RPBE//rev-vdW-DF2 gives IrO(hfac)* → Ir(hfac)* + O* over Ir(100) (hfac: hexafluoroacetylacetonate) (remark: this method puts whole depositions too far uphill) a surface reaction energy ΔE, each adsorbate in its own cell of 0.01 eV.
rev-vdW-DF2 gives the reaction NiCp(NO)* → Ni(cyclo[CCHCHCHCH])(NO)* + H* on Al-terminated NiAl(100) (remark: this method puts whole depositions too far uphill; an adsorbate's ring lies on the surface, and has nearly left its metal) a surface reaction energy ΔE, each adsorbate in its own cell of -0.27 eV.
rev-vdW-DF2 gives the reaction RhO(acac)* → Rh(acac)* + O* on Rh(100) (acac: acetylacetonate) (remark: this method puts whole depositions too far uphill) a surface reaction energy ΔE, each adsorbate in its own cell of 0.10 eV.